Simulation summary

* CCC* + C* formation from the star isomer of C4* on the (10-15) surface of ruthenium, star-C4: three bare carbon atoms around a fourth: rev-vdW-DF2 (remark: this method missed its lab check) forward activation barrier from the adsorbed reactant 0.38 eV